Computed values

crystal & system & functional & remark & decadic logarithm of the rate of uptake on H-terminated Si normalised to that on SiO2 (250 °C) & decadic logarithm of the rate of uptake on H-terminated Si normalised to that on SiO2 (350 °C) \\
\hline
(2×1)-reconstructed Si(100) with each dimer atom capped by a single H compared with amorphous SiO2 bearing 4.1 OH/nm² & initial uptake of (2,4-dimethylpentadienyl)(ethylcyclopentadienyl)ruthenium with no inhibitor, partial pressure of the precursor: 10 Pa & transition-state theory on optB88-vdW//r2SCAN+rVV10 (no better than guessing on published processes) & r2SCAN+rVV10 missed its lab check on sticking probabilities; first steps on ideal surfaces, not a film's selectivity; one patch of a glass that a learned potential made; the slab has a lower form; this approach missed its lab check on selectivity; uptake on SiO2 is rough & -6.8 & -6.6 \\